Calculated properties

In experiments on LuCo3 (R-3m), a = 4.955, c = 24.101 Å (PuNi3 type, X-ray diffraction). With BLYP, we obtain for intermetallic LuCo$_3$ [R$\bar{3}$m, rhombohedral] a lattice parameter a of 4.991 Å and a lattice constant c of 24.406 Å.
Experimentally, Cs2AgBiBr6 (Fm-3m) has a = 11.271 Å (double perovskite). Calculations on Cs$_2$AgBiBr$_6$ double perovskite with HSE06 yield a lattice parameter a of 11.413 Å.